First-principles data

HfBaSb₂O₈ in C2/m by HLE17 (remark: doubtful) -> harmonic mean of the directional hole effective masses 4.422 m_e
Ag₂Ca₃Ba in P4mm by HSE06 -> calculated band gap 0.00 eV
MgCa₂N₂ in C2/m, -0.5% biaxial strain in the (001) plane by MACE-MPA-0 (machine-learned potential) -> total energy per atom referenced to zero strain 0.359 meV atom⁻¹, mean in-plane stress σ∥ (positive = tensile) -0.666 GPa
GeS₂ in I4̄2d by PBEsol -> mean electronic dielectric constant ε∞ 6.130, long-wavelength index of refraction (isotropic average) 2.476, optical anisotropy Δn (ne − no) 0.057; vs measured: GeS2 (amorphous): refractive index = 2.2 (at 589 nm)
Sn₂Sb₂Te₃Se₂ in Cm by HSE06 -> calculated band gap 0.00 eV
InCdAgS₃ in Cm by r2SCAN -> mean atomic volume 24.9 Å³/atom
Ge3Si2C in I-4m2, at 5 GPa by r2SCAN -> lattice parameter along the a axis 3.640 Å, c-axis lattice parameter 15.60 Å, crystal density 4.596 g/cc, average nearest-neighbor distance 2.204 Å, minimum first-shell distance around Si 2.306 Å, distance from Si to its farthest first-shell neighbor 2.315 Å
Cd₃S₂Se in Immm, at 0.5 GPa by CHGNet 0.3.0 (machine-learned potential) (remark: without LO-TO splitting) -> maximum zone-center phonon frequency (no LO-TO splitting) 179 cm⁻¹
Fr2Cs3HBr4 in Cm by AM05 -> calculated band gap 2.84 eV
PdSr₂ in I4/mmm by HSE06 -> lowest q = 0 optical phonon frequency ν_opt (minus sign if imaginary) 50.95 cm⁻¹
Ca₂Ge₄AsP₃ in Pm, +2.25% shear strain between [010] and [001] by HSE06 -> calculated band gap 0.00 eV
GaIn₄As₄Sb in I4̄m2 by PET-OMAD-S (machine-learned potential) -> E_form -0.17 eV per atom
ZnIrLa in P6̄m2, +0.8% uniaxial strain along [1-100] by r²SCAN+SOC -> electronic density of states near the Fermi level (within about 0.2 eV) 0.478 states/eV per atom, average Fermi velocity 3.919 10⁵ m/s, total energy per atom referenced to zero strain -0.016 meV atom⁻¹, stress along the uniaxial loading direction (positive for tension) -0.027 GPa
PtSnHf₂S₈ in P3m1 by HSE06 -> calculated band gap 1.53 eV
IrRuGe₂ in P4/mmm by MACE-MPA-0 (machine-learned potential) -> bulk elastic modulus 240 GPa
CdHg3ZnS5 in R3m, at 2 GPa by r2SCAN -> lattice parameter along the a axis 4.046 Å, c-axis lattice parameter 50.38 Å, crystal density 6.555 g/cc, average nearest-neighbor distance 2.458 Å, minimum first-shell distance around Cd 2.500 Å, distance from Cd to its farthest first-shell neighbor 2.505 Å
PbSnAs2 in I-42d by r2SCAN (remark: doubtful: it relaxed to a cell whose proportions differ from the given one's by over 8%) -> mean atomic volume 30.6 Å³/atom
MoW₅ in P3̄m1 by r²SCAN+SOC -> calculated band gap 0.00 eV
15R-SiC, +0.8% uniaxial strain along [11-20] by non-SCC DFTB (tight binding) (remark: without LO-TO splitting) -> maximum zone-center phonon frequency (no LO-TO splitting) 797 cm⁻¹; vs measured: unstrained SiC (15R, R3m): highest zone-centre phonon = 965 cm⁻¹ (Raman)
MgMn3SeTe3 in C2 by PET-OMat-S (machine-learned potential) -> Debye temperature ΘD from the average sound velocity 179.6 K
SnHfO₄ in Pmmm by PBEsol -> bulk elastic modulus 209 GPa
YRu2GeP in I4mm by HSE06 -> electronic density of states near the Fermi level (within about 0.2 eV) 0.273 states/eV per atom
NbTiGe₂As₂ in P4mm by PBEsol -> electronic density of states near the Fermi level (within about 0.4 eV) 0.302 states/eV per atom
Zn₅CaO₆ in P31m by PET-MAD-S 1.6+D3(BJ) (machine-learned potential) -> bulk elastic modulus 134 GPa